r2SCAN gives NaAlC (P6_3/mmc, no. 194) a total magnetic moment per atom of 0.00 Bohr magnetons per atom.